Simulation summary

S substituting for one Zr atom at a depth of 4.3 Å in Si-terminated ZrSi2(021), axis convention c < a < b, S does not stay on the substitutional site; rev-vdW-DF2; height of S relative to the top atomic plane of the clean surface: -3.57 angstrom; S off-centering distance: 1.07 angstrom; minimum S–Si interatomic distance: 2.22 angstrom; minimum S–Zr interatomic distance: 2.62 angstrom; net Bader charge of S: -1.20 e; Δr_max (host atoms): 0.24 angstrom
subsurface interstitial S under the Sc-terminated ScSi(010) surface, axes c < a < b, 1.7 S atoms/nm², most stable site 2.15 to 4.3 Å deep; rev-vdW-DF2 (remark: metastable, as a structure with a displaced host atom lies over 1 eV lower); height of S relative to the top atomic plane of the clean surface: -3.33 angstrom; minimum S–Sc interatomic distance: 2.35 angstrom; minimum S–Si interatomic distance: 2.43 angstrom; net Bader charge of S: -1.42 e
sulfur interstitial in the subsurface region of NiSi2(111) (Si-terminated), 2.0 S nm⁻², minimum-energy site for 2.58 Å ≤ depth ≤ 5.16 Å; rev-vdW-DF2 (remark: a whole plane shifted sideways, so it may depend on the slab's size); height of S relative to the top atomic plane of the clean surface: -4.85 angstrom; minimum S–Ni interatomic distance: 2.09 angstrom; minimum S–Si interatomic distance: 2.12 angstrom; net Bader charge of S: -1.25 e